Computed values

*Mo(NH2)(CO) → *Mo(CO) + *NH2 on β-Mo2N(001) (Mo/N-terminated) | r2SCAN+rVV10//rev-vdW-DF2 (remark: this method puts whole depositions too far uphill) | reaction energy (each species adsorbed separately) 0.78 eV
wurtzite-structure GaN with 8.33% of its cation sites occupied by La, (0001) film at 0% biaxial strain, one quasi-random Ga44La4N48 cell | DFT-LDA (remark: the same calculation in r2SCAN+rVV10 missed its lab check) | optical permittivity perpendicular to c 6.18 | optical permittivity along c 6.31
amorphous multicomponent oxide with In, Ga and Zn cations in a mole ratio of 4:1:1, Zn atom (bonded to 5 O; 2.44 Å from the defect) at an O vacancy holding one H (charge +1; as H on metal; the missing O was bonded to 2 In, 1 Ga and 1 Zn; nearest metals In at 2.1 Å, Ga at 2.1 Å, In at 2.2 Å, Zn at 2.4 Å and Zn at 3.4 Å) | r²SCAN (remark: not checked against measurements; a learned potential made the glass; without the cell's charged background, about 0.2 eV higher per unit of positive charge; with the core hole its sign may differ) | initial-state Zn 1s binding-energy shift (relative to its element's mean in the defect-free film) 0.31 eV | initial-state Zn 1s binding-energy shift (relative to the same atom without the defect) 0.43 eV
amorphous multicomponent oxide with In, Ga and Zn cations in a mole ratio of 10:1:1, O atom (bonded to 3 In at 2.09 to 2.14 Å), defect-free, quenched sample 3 | LAK on r2SCAN geometries (remark: such values missed their lab check; a learned potential made the glass) | quadrupole coupling C_Q of ¹⁷O 4.52 MHz
the reaction Mo(CH2CHCH2)Cp(CO)* → MoCp(CO)* + CH2CHCH2* on Mo(321) | harmonic transition-state theory on optB88-vdW//rev-vdW-DF2 (remark: the same calculation in rev-vdW-DF2 missed its lab check on barriers) | log10 of the forward rate constant in s⁻¹ (200 °C) 8.8 | log10 of the forward rate constant in s⁻¹ (300 °C) 9.6 | log10 of the forward rate constant in s⁻¹ (400 °C) 10.2 | log10 of the backward rate constant in s⁻¹ (300 °C, per site at unit coverages) 2.5
fluorinated m-ZrO2(-111) with 18.0 F/nm², reaction Zr* + F* + HI(g) → ZrI* + HF(g) at a top Zr atom (originally bonded to already come out onto the surface, 6.4 Å from its site, and has 6 F), in a rebuilt form of the surface, 1.33 nm² cell | HSE06-D3(BJ)//r2SCAN+rVV10 (remark: not checked against measurements; the surface has many rebuilt forms, and lower ones may exist; the surface is metastable, as it has a lower form) | reaction energy of the ligand's uptake 0.17 eV
clean Ru(0001), reaction Hf(NMe2)4 → C8H23HfN4* + H* (by C-H scission; Hf(NMe2)4 = tetrakis(dimethylamido)hafnium) at a full inhibitor layer of CF3COOH (bound by CF3COOH → C2O2F3* + ½ H2; 6.3 per nm²), less one molecule per cell,, 1.57 nm² cell | r2SCAN+rVV10 | Bader charge of the reacting Ru atom at the transition state 0.04 e | Bader charge of the reacting C atom at the transition state 0.56 e | Bader charge of the reacting H atom at the transition state -0.15 e
amorphous Al2O3 with 7.2 OH per nm², reaction O-H* + Zr(NMe2)4 → O-Zr(NMe2)3* + HNMe2 (Zr(NMe2)4 = tetrakis(dimethylamido)zirconium), 1.11 nm² cell | ωB97M-V//r2SCAN+rVV10 (remark: not checked against measurements; one patch of a glass that a learned potential made; the slab has a lower form) | reaction energy (from the separated reactants to the adsorbed products) -3.16 eV | reaction energy (from the separated reactants to the separated products) -2.72 eV | desorption energy of the gaseous product 0.44 eV
amorphous Al2O3 on monolayer WSe2, Al atom (bonded to 5 O at 1.69 to 2.02 Å; 2.4 Å into the amorphous Al2O3 from the interface) in a stack | PBEsol ΔSCF on HSE06+D3(BJ) geometries (remark: atoms' shifts narrowly missed their lab check; one small model of the interface; the frozen core made Al's shifts 12% off in test molecules) | core-level Al 2p binding-energy shift (relative to the mean line inside the amorphous Al2O3) -0.63 eV | initial-state part of the Al 2p shift (relative to the mean line inside the amorphous Al2O3) -0.57 eV | final-state (screening) part of the Al 2p shift (relative to the mean line inside the amorphous Al2O3) -0.06 eV
first intermediate of Si-N bond cleavage by HF in the silicon nitride cluster model SiF3-NHSi(OH)3 in water, 3 further explicit waters, etchant at 1 mol/L, associative path; at this point: adduct | ωB97M-V/SMD//B3LYP-D4 | Si-N Wiberg bond order (bond to the leaving group) 0.76 | intrinsic atomic orbital charge on the central Si 2.01 e | intrinsic atomic orbital charge on the leaving N -1.22 e
wz-GaN:Ca,Hf with 16.7% Ca and 16.7% Hf as percentages of all cation sites, (0001) film at +2% biaxial strain, one quasi-random Ga32Ca8Hf8N48 cell | DFT-LDA (remark: not checked against measurements) | longitudinal sound speed along c at open circuit 5.88 km/s
gaseous germanium tetrachloride (GeCl4), Cl atom (bonded to Ge; one of 4 alike), isolated molecule | PBEsol ΔSCF on r2SCAN+rVV10 geometries | core-level Cl 2p3/2 binding energy (from the vacuum level, calibrated to one measured line) 206.50 eV | core-level Cl 2p3/2 binding-energy shift (relative to Cl bonded to H in gaseous HCl) -0.89 eV
NiSi2, A step (close-packed, with a square microfacet) on the (111) surface, fluorite structure, unreconstructed, terrace ending in a whole Si-Ni-Si layer, one layer high, from the vicinal (335) surface with terraces 12.1 Å wide, lowest-energy edge termination in PBEsol at midway chemical potentials, whose least coordinated atom is Si with 5 neighbours, stoichiometric, mean over the Si atoms with 6 neighbours within 2.80 Å | GGA-PBEsol | outward displacement from the bulk site (normal to the vicinal surface) -0.11 Å | mean change in its bond lengths from the bulk -1.9 %
ferroelectric orthorhombic HfO2, Mo_i | DD-RSH-CAM (remark: a lower state may be missing; a further charge may be stable; this method missed its lab check) | highest stable charge 6 e | lowest stable charge 0.00 e
diamond cubic Si in Fd-3m, interstitial N, charge 0, spin 1/2, about Cs symmetry, nucleus: Si with 1 N at 1.78 Å and 4 Si at 2.33 to 2.65 Å, 2.65 Å from the atom with the most spin | PBEsol on HSE06 geometries (remark: rough, as it's sensitive to the k-mesh; the isotropic part lacks core polarization) | isotropic ²⁹Si hyperfine coupling a -22.8 MHz | axial ²⁹Si hyperfine coupling b (A∥ = a + 2b) -1.14 MHz
the reaction CNH* → CN* + H* on Al/Sc-terminated Al3Sc(111) | rev-vdW-DF2 (remark: not checked against measurements; the surface itself rearranges) | reaction energy (each species adsorbed separately) -0.52 eV
the aqueous cleavage of the Si-F bond of Si(OSiH3)2(OH)-F (a cluster model of fluorinated SiO2) by water (helped by HF), 3 further explicit waters, etchant at 1 mol/L, associative path | ωB97M-V/SMD//B3LYP-D4 (remark: this method missed its lab check; in ωB97M-V/SMD it lies below a neighboring minimum, so is no barrier from that side) | Gibbs energy of the second transition state relative to the separated reactants (H transfer, 25 °C) 56.7 kJ/mol
amorphous TiO2 with 4.1 OH/nm², reaction O-H* + Ru(C6H6)(chd) → O-Ru(chd)(C6H6·H)* (Ru(C6H6)(chd) = (benzene)(1,3-cyclohexadiene)ruthenium), 1.46 nm² cell | HSE06-D3(BJ)//r2SCAN+rVV10 (remark: r2SCAN+rVV10 missed its lab check on barriers; a lower path may exist; one patch of a glass that a learned potential made) | activation barrier (from the adsorbed state) 1.45 eV | transition-state energy (relative to the separated reactants) 0.14 eV
amorphous SiO2 with 4.1 OH per nm², tris(dimethylamino)(methyl)silane adsorbed, 1.45 nm² cell | rev-vdW-DF2//r2SCAN+rVV10 (remark: not checked against measurements; one patch of a glass that a learned potential made; the slab has a lower form) | molecular adsorption energy (negative if bound) -1.18 eV
polar tetragonal (P4mm) BaTiO3(001) slab between the (001) faces of two short-circuited chromium electrodes, 17 cation planes thick, ending in BaO, bcc Cr strained to fit the film, abrupt single-domain model, polarity named as it started, planes counted from the interface that the polarization points away from | r2SCAN+rVV10 (remark: not checked against measurements; the film lost most of its polarization as it relaxed) | out-of-plane polar cation-anion offset in cation plane 13 -0.12 Å | out-of-plane polar cation-anion offset in cation plane 14 -0.18 Å | out-of-plane polar cation-anion offset in cation plane 15 -0.20 Å | out-of-plane polar cation-anion offset in cation plane 16 -0.25 Å | out-of-plane polar cation-anion offset in cation plane 17 -0.60 Å
reaction Ir(acac)2* → Ir(CH3C(O)CHC(CH2)O)(acac)* + H* on Al/Ir-terminated IrAl(110), acac: acetylacetonate | optB88-vdW//rev-vdW-DF2 (remark: this method puts whole depositions too far uphill) | reaction energy (each species adsorbed separately) -0.54 eV
GaN (space group P63mc) doped with 1.2×10²¹ cm⁻³ Be (2.78% of the Ga sublattice), periodic array of neutral dopants, at the undoped r2SCAN lattice, no spin-orbit coupling | r²SCAN (remark: the same calculation in HSE06 missed its lab check) | computed change in the band gap (undoped host with as many holes in jellium) 0.029 eV | rise of the absorption edge (undoped host with as many holes in jellium) 0.312 eV | optical effective mass (undoped host with as many holes in jellium) 1.46 m_e | unscreened plasma energy (undoped host with as many holes in jellium) 1.07 eV
wurtzite ZnO with Sc on 4.17% of the cation sites and compensating vacancies on 2.08% of the cation sites, stress-free, one quasi-random Zn45Sc2O48 cell | r2SCAN+rVV10 | lattice constant a 3.245 Å | lattice constant c 5.149 Å
aqueous species TaOF2(OH)3²⁻, octahedral, singlet | ωB97M-V/SMD//B3LYP-D4 with no outer waters | lowest Wiberg bond order from Ta to F 0.40 | highest Wiberg bond order from Ta to F 0.53 | Wiberg bond order from Ta to oxo 1.56 | lowest Wiberg bond order from Ta to hydroxide 0.68 | highest Wiberg bond order from Ta to hydroxide 0.70
the first transition state in the aqueous cleavage of the Si-Si bond of Si(OH)3-SiH3 (a cluster model of silicon) by water, 6 further explicit waters, in pure water, associative path; at this point: Si-O forms and H transfer | B3LYP-D4/C-PCM | Si-Si distance (bond to the leaving group) 2.358 Å | magnitude of the imaginary frequency 383 cm-1 | Si-O distance (forming bond) 1.883 Å | angle between the forming bond and the bond to the leaving group 89 degrees
initially bare GaN(10-10), after adsorbing 12.2 F per nm², 0.99 nm² cell | r2SCAN+rVV10 (remark: a rebuilt layer, which a real surface needn't reach) | highest occupied level of the slab's upper half (relative to vacuum) -6.65 eV | lowest unoccupied level of the slab's upper half (relative to vacuum) -4.41 eV
clean Cu(111), I atom (bonded to Zr, and to 3 Cu of the surface; one of 2 alike) of intact adsorbed ZrI4, coverage 1.14 per nm² | PBEsol ΔSCF on r2SCAN+rVV10 geometries (remark: not checked against measurements) | core-level I 3d5/2 binding-energy shift (relative to I bonded to Zr in gaseous ZrI4, after adding the adsorbate-free surface's work function) -1.49 eV
β-Si3N4(0001) with 6.0 OH/nm² and 6.0 NH/nm², reaction N-H* + hexyne → N-(hexyne·H)* (hexyne = 3-hexyne), 1.50 nm² cell, gas at 10 Pa | transition-state theory on optB88-vdW//r2SCAN+rVV10 (remark: r2SCAN+rVV10 missed its lab check on sticking probabilities; a higher saddle may lie on the way; an unconfirmed saddle; the slab has a lower form; with estimated vibrations) | log10 of the rate constant of the reaction from the adsorbed state in s⁻¹ (250 °C) -22.9
SnI3⁺ formation from gas-phase SnFI3 (e⁻ + SnFI3 → SnI3⁺ + F + 2e⁻) | B2GP-PLYP-D3(BJ)//ωB97X-D3(BJ) (remark: not checked against measurements) | thermochemical threshold energy at 0 K 12.02 eV
adsorbed Ru monomer on W(110) stretched biaxially by 3% | transition-state theory on r2SCAN+rVV10 (remark: not checked against measurements) | rate per path of hopping in the easiest direction (25 °C) 0.0049 s⁻¹ | rate per path of hopping in the easiest direction (100 °C) 4.0 s⁻¹ | rate per path of hopping in the easiest direction (250 °C) 8400 s⁻¹ | rate per path of hopping in the easiest direction (400 °C) 580000 s⁻¹
second transition state in the aqueous cleavage of the B-O bond of B(OH)2-OSi(OH)3 (a cluster model of borosilicate glass) by water (helped by NH4⁺), 3 further explicit waters, etchant at 1 mol/L, associative path; at this point: H transfer | ωB97M-V/SMD//B3LYP-D4 | B-O Wiberg bond order (bond to the leaving group) 0.74 | intrinsic atomic orbital charge on the central B 0.89 e | intrinsic atomic orbital charge on the leaving O -0.90 e
Hf0.5Zr0.5O2:Ge (polar orthorhombic, Pca2_1) with Ge on 6.25% of cation sites and 3.12% of O sites vacant, the vacancies uncompensated, stress-free, one quasi-random Hf15Zr15Ge2O62 cell, single domain, axis 1 the long one and 3 along the polarization as counted from fluorite | r²SCAN (remark: not checked against measurements; functionals disagree widely) | piezoelectric constant e33 -1.50 C/m²